[DFT (r2SCAN)] O vacancy plus H close to the interface between Al2O3 and the cation-terminated (001) face of In0.5Ga0.5As, 0.1 Å into the In0.5Ga0.5As from interface 1, the upper cation-terminated (001) face of In0.5Ga0.5As against Al2O3 (remark: one site in one model; one charge is only metastable; the passivant doesn't stay bonded at the defect; includes a wider rearrangement of the stack; the same calculation in HSE06 missed its lab check): transition level above valence band of In0.5Ga0.5As (+3/+1) = -0.81 eV
[HISS] Ga-on-As substitution close to the interface of a pseudomorphic In0.5Ga0.5As layer on InP(001), 6.7 Å into the In0.5Ga0.5As from interface 1, at a site bonded to 2 Ga + 2 In (remark: one site in one model; the same calculation in HSE06 missed its lab check): transition level above valence band of In0.5Ga0.5As (0/-1) = 0.54 eV